DFT results

crystal & symmetry & system & functional & remark & result \\
\hline
MgAg2SiSe4 & I-42m & - & DFT (r2SCAN) & - & single-crystal elastic constant C33 70.34 GPa; single-crystal elastic constant C44 18.39 GPa; Hill-averaged Poisson ratio 0.373; aggregate compressional wave velocity V_P 3.931 km s⁻¹; polycrystalline shear wave velocity 1.770 km s⁻¹; Debye temperature Θ_D from the average sound velocity 202.9 K \\
K2UO4 (potassium monouranate) & No. 139 & (100)-plane biaxial strain: +2% & DFT (r2SCAN) & - & strain energy 6.319 meV per atom; average of the two in-plane principal stresses (tension taken as positive) 2.688 GPa \\
niobium ruthenium oxide (NbRu3O8) & No. 12 & - & DFT (r2SCAN) & - & volume 10.8 Å^3/atom \\
CrFCl2 & Immm & +2% biaxial strain in the (001) plane, other dimensions held & SCAN & - & net magnetization 0.75 μ_B/atom \\
Sn3VSe3Te5 & P3m1 & on the lattice of Mo3VSe3Te5 & rev-vdW-DF2 & - & net magnetization 0.05 μ_B/atom \\
Ag3TaSSe3 & No. 160 & (11-20)-plane biaxial strain: -2% & PET-OMat-S (machine-learned potential) & - & volume 29.5 Å^3/atom \\
intermetallic MgHf4TiNi6 & No. 44 & (001)-plane biaxial strain: -0.5% & CHGNet 0.3.0 (machine-learned potential) & - & strain energy 0.277 meV per atom; average of the two in-plane principal stresses (tension taken as positive) -0.552 GPa \\
HoBi2O4I & No. 123 & - & PBEsol+SOC & - & maximum local spin moment 3.710 Bohr magnetons; maximum magnitude of the site-projected orbital moment 3.161 Bohr magnetons \\
C10HgMn2O10 & No. 2 & - & r²SCAN+rVV10 & without LO-TO splitting & top zone-centre optical mode 2130 cm⁻¹ \\
NbPt2Se3Te3 & No. 8 & pressurized to 4 GPa & rVV10 & - & volume 23.6 Å^3/atom \\
Ni2SiO4 & Fd-3m & -0.5% uniaxial strain along [111] & rigid-ion Morse (force field) & - & strain energy 0.221 meV per atom; uniaxial normal stress (compression negative) -1.490 GPa \\
NiOBr & Pmmn & - & BEEF-vdW & - & DOS within ~0.2 eV of E_F 0.556 states/eV per atom; degree of spin polarisation around E_F 42.35 %; maximum local spin moment 0.692 Bohr magnetons \\
Ca4SbBr5 & No. 12 & - & DFT (r2SCAN) & - & calculated smallest valence-to-conduction band gap at the same k-point 1.704 eV \\
intermetallic WCrNi & No. 74 & (010)-plane biaxial strain: -2% & PET-MAD-S 1.6 (machine-learned potential) & - & strain energy 11.15 meV per atom; average of the two in-plane principal stresses (tension taken as positive) -7.299 GPa \\
hafnium cobalt nickel silicide (Hf2CoNiSi4) & No. 6 & - & DFT (PBEsol) & - & volume 13.6 Å^3/atom \\
intermetallic AuCd4 & No. 87 & - & DFT (PBEsol) & doubtful: the cell is unstable against strain in DFT & single-crystal elastic constant C11 92.06 GPa; single-crystal elastic constant C12 73.72 GPa; single-crystal elastic constant C13 71.92 GPa; single-crystal elastic constant C33 94.52 GPa; single-crystal elastic constant C44 -7.68 GPa \\